When YAgCs2Cl6 (Fm-3m) is calculated with G0W0@r2SCAN, the lowest direct QP gap from one-shot GW starting from r2SCAN is 6.80 eV and the difference between the direct and fundamental band gaps (G0W0 from r2SCAN) is 0.47 eV.
We ran DFT (PBE) on SnMn3C (R-3m) and found that its formation enthalpy is -0.01 eV atom⁻¹.
When PtOs4 (P63/mmc) is calculated with r2SCAN meta-GGA, the modulus of rigidity is 194 GPa and the Young's modulus E is 499 GPa.
When Na3Cs3Sb2 (P-4m2) is calculated with r2SCAN+rVV10, the density ρ is 4.10 g/cm^3, the decomposition energy ΔE_d (compound minus competing phases) is 54 meV per atom and the cohesive energy is 1.93 eV atom⁻¹.